{"compound": "C4H8N2O4", "space_group": "C2/m, #12", "system": "at p = 6 GPa", "method": "HSE06+D3", "maximum first-shell bond length around nitrogen [Å]": 1.029, "ΔV/V_0 [%]": -16.09}
{"compound": "AlSiO3", "space_group": "P-31m", "system": "-1% uniaxial strain along [1-100]", "method": "TASK", "hole effective mass (harmonic mean over directions) [mₑ]": 0.886}